Simulation summary

* α-cristobalite SiO2(101) with 4.9 single silanols per nm², surface O atom (bonded to Si, and to Mg of the adsorbate; 0.3 Å below the adsorbate-free surface's top heavy atom) beside the adsorbed product of the step O-Mg(C5H5)* + H2O → O-Mg(OH)* + CpH (earlier: MgCp2 binds at O-H and loses Cp as CpH), coverage 0.61 per nm²: PBEsol ΔSCF on r2SCAN+rVV10 geometries (remark: its lab check passed, but had no case like this; the product may have lower forms) core-level O 1s binding energy (from the vacuum level of the adsorbate-free surface, calibrated to one measured line) 536.01 eV, core-level O 1s binding-energy shift (relative to the substrate's own line) -1.93 eV